Simulation summary

Cu₂MnSnTe₄ (No. 121), (001) surface by r²SCAN → ΔE_ads of undissociated CH₄ at the r²SCAN level -0.06 eV
Cr₄GaS₈ (No. 216), (100) surface by r²SCAN → ΔE_ads of undissociated CH₄ at the r²SCAN level -0.08 eV